First-principles data

At the r²SCAN ΔSCF on r²SCAN+rVV10 geometries level, a C atom (in C5H7O2; bonded to 3 H and C; C-C 1.50 Å) of reacted acetylacetone (enol) (split into C5H7O2 (on Hf) and H (on O)) on hydroxylated m-HfO2(-111) with 2.3 terminal OH, 2.3 bridging OH and 2.3 H2O per nm² (adsorbed at an areal density of 0.76/nm²) (remark: its lab check passed, but had no case like this; other products may be lower) shows a core-level C 1s binding energy (from the vacuum level of the adsorbate-free surface, calibrated to one measured line) of 290.34 eV.

At the r²SCAN ΔSCF on r²SCAN+rVV10 geometries level, a C atom (in C12H14Y; bonded to 3 C and Y; one of 2 alike) of the adsorbed product of the step O-H* + Y(MeCp)3 → O-Y(MeCp)2* + MeCpH on low-cristobalite SiO2 (101) facet terminated by single silanols at 4.9/nm² (adsorbed at an areal density of 0.61/nm²) (remark: its lab check passed, but had no case like this; the product may have lower forms) shows a core-level C 1s binding energy (from the vacuum level of the adsorbate-free surface, calibrated to one measured line) of 289.46 eV.

At the r²SCAN ΔSCF on r²SCAN+rVV10 geometries level, a C atom (in C7H9Ru; bonded to 3 C and Ru) of the adsorbed product of the step Ru(EtCp)2 → Ru(EtCp)* + EtCp* on bare Ru(0001) surface (adsorbed at an areal density of 0.99/nm²) (remark: its lab check passed, but had no case like this; the product may have lower forms) shows a core-level C 1s binding energy (from the Fermi level, calibrated to one measured line) of 284.57 eV.

At the HSE06 ΔSCF on r²SCAN+rVV10 geometries level, a C atom (bonded to H and 2 C; C-C 1.39 Å) of intact adsorbed pyridine on clean surface of Al2O3 in the amorphous phase (adsorbed at an areal density of 0.90/nm²) (remark: one small patch, and a learned potential made the glass; a bond of the surface opens; less sure, as electrons probably drifted into a level that the hole pulls down) shows a core-level C 1s binding energy (from the vacuum level of the adsorbate-free surface, calibrated to one measured line) of 292.50 eV.

According to HSE06 ΔSCF on r²SCAN+rVV10 geometries, a C atom (in C5H5; bonded to H and 2 C; C-C 1.36 to 1.45 Å; one of 2 alike) of the adsorbed product of the step MgCp2 → Mg(C5H5)* + C5H5* on bare Ge(100) p(2×2) surface with tilted dimers (adsorbed at an areal density of 0.78/nm²) (remark: its lab check passed, but had no case like this; the product may have lower forms) has a core-level C 1s binding energy (from the vacuum level of the adsorbate-free surface, calibrated to one measured line) of 288.92 eV.

According to r²SCAN ΔSCF on r²SCAN+rVV10 geometries, a C atom (in CH3; bonded to 3 H, and to Si of the surface) of reacted InMe3 (split into C2H7InO (with OH from the slab, with no bond to the surface) and CH3 (on Si)) on OH-terminated Si(111) (one OH per surface Si atom) (adsorbed at an areal density of 0.87/nm²) (remark: its lab check passed, but had no case like this; an idealized termination; other products may be lower) has a core-level C 1s binding energy (from the vacuum level of the adsorbate-free surface, calibrated to one measured line) of 288.46 eV.